DFT results

Q: What does AM05 give for orthorhombic Cs₂Fe₄Sb₃P in Amm2 (remark: doubtful: it includes the strain energy of another functional's geometry)?
A: The mixing energy relative to CsFe₂P₂ and CsFe₂Sb₂ in the I4/mmm structure is 41.53 meV/atom.

Task: estimate the TM result for orthorhombic Cs₂Fe₄SbP₃ in Amm2 (remark: doubtful: it includes the strain energy of another functional's geometry).
Answer: mixing energy relative to CsFe₂P₂ and CsFe₂Sb₂ in the I4/mmm structure 59.26 meV/atom